DFT results

PW91 predicts that LiNa2CuSe2 (space group P-6m2) (-0.5% biaxial strain in the (0001) plane) has an energy relative to the unstrained structure of 0.356 meV/atom and a mean in-plane stress (negative in compression) of -0.562 GPa.
PET-MAD-S 1.6 (machine-learned potential) gives ordered LiGa₀.₅Al₀.₅O₂ (space group C2/m) ((001)-plane biaxial strain: +2%) an energy relative to the unstrained structure of 5.610 meV/atom and a mean in-plane stress (negative in compression) of 5.117 GPa.
PET-OMat-S+D3(BJ) (machine-learned potential) predicts that VCl2 (space group C2/m) (-1% biaxial strain in the (001) plane) (remark: doubtful: it relaxed to a cell whose proportions differ from the given one's by over 8%) has an energy relative to the unstrained structure of 0.964 meV/atom and a mean in-plane stress (negative in compression) of -0.795 GPa.
DFT-PBE predicts that Co3NiSi8 (space group Pm-3m) (-4.5% biaxial strain in the (110) plane, other dimensions held) has an energy relative to the unstrained structure of 75.59 meV/atom and a mean in-plane stress (negative in compression) of -23.37 GPa.
DFT-r2SCAN gives Al₈Cu₃Ir (space group C222) ((010)-plane biaxial strain: +3%) (remark: doubtful) an energy relative to the unstrained structure of 16.73 meV/atom.
PET-OMat-S (machine-learned potential) predicts that Cu2InAlS4 (space group I-4) (+1% biaxial strain in the (001) plane) has an energy relative to the unstrained structure of 0.957 meV/atom and a mean in-plane stress (negative in compression) of 0.760 GPa.
PET-OMat-S (machine-learned potential) predicts that Bi2RuFeO6 (space group R3) (+2% biaxial strain in the (0001) plane, other dimensions held) has an energy relative to the unstrained structure of 9.730 meV/atom and a mean in-plane stress (negative in compression) of 5.538 GPa.
PET-OMat-S (machine-learned potential) predicts that FeLi₂O₃ (space group Cmc2₁) ((100)-plane biaxial strain: +2%) has an energy relative to the unstrained structure of 3.879 meV/atom and a mean in-plane stress (negative in compression) of 2.695 GPa.
DFT-PBE gives shandite Pb₂Ni₃S₂ ((0001)-plane biaxial strain: +1.5%) an energy relative to the unstrained structure of 1.925 meV/atom and a mean in-plane stress (negative in compression) of 1.265 GPa.
PET-OMat-S (machine-learned potential) predicts that PbSnCaCl₆ (space group P312) (+2.4% biaxial strain parallel to (0001), zero out-of-plane strain) has an energy relative to the unstrained structure of 7.183 meV/atom and a mean in-plane stress (negative in compression) of 1.477 GPa.
MACE-MPA-0 (machine-learned potential) gives B1 TbAs (+1% [110] uniaxial strain) an energy relative to the unstrained structure of 0.851 meV/atom and a σ_uniaxial (tensile > 0) of 1.087 GPa.
PET-OMat-S (machine-learned potential) predicts that GaAlN2 (space group P3m1) (-0.75% biaxial strain in the (11-20) plane) has an energy relative to the unstrained structure of 1.577 meV/atom and a mean in-plane stress (negative in compression) of -2.968 GPa.